According to ωB97M-V/C-PCM//B3LYP-D4, the reaction in which H$_3$PO$_4$ cleaves the B–O bond of the borosilicate glass model fragment BF$_2$-OSi(OH)$_3$ in an aqueous medium (microsolvated by 3 extra waters, 1 mol/L etchant, associative route) (remark: this method missed its lab check) has a Gibbs energy change ΔG for forming the prereaction complex from the separated reactants at 25 °C of 7.8 kJ mol⁻¹, a free-energy difference at 25 °C (first intermediate, an adduct, minus separated reactants) of -27.9 kJ mol⁻¹, a ΔG of the second intermediate vs. separated reactants (adduct, 25 °C) of -15.6 kJ mol⁻¹ and a G(product complex) − G(separated reactants) at 25 °C of -24.6 kJ mol⁻¹. At the DD-r2SCAN + one-dimensional multiphonon theory with HSE06 coupling level, a H–C defect pair (H$_{\mathrm{i}}$–C$_{\mathrm{i}}$) in diamond cubic elemental silicon (space group Fd$\bar{3}$m) (total spin moment of 1 μB in the 0 charge state and 0 μB in the -1 charge state) (remark: such values missed their lab check badly, and real capture can be far faster) shows a σ$_n$ (direct multiphonon, 300 K, q = 0) of 2.1e-14 cm².